Formula; Symmetry; Case; Functional; Result
LiLu2NbO6; #14; under biaxial strain of -0.8% in the (010) plane; HISS+SOC; computed E_g^dir 6.072 eV
Ag2Se3; #43; -; HSEsol; computed E_g^dir 0.968 eV
InB3N4; #38; under biaxial strain of +1.5% in the (010) plane; hybrid DFT (HSE06); "computed E_g^dir 2.290 eV; reciprocal of the direction-averaged inverse hole effective mass 0.763 mₑ; strain energy per atom 7.001 meV/atom; mean biaxial stress (tension positive) 7.712 GPa"
AgCuHgGeS4; #82; -; hybrid DFT (HSE06); computed E_g^dir 1.158 eV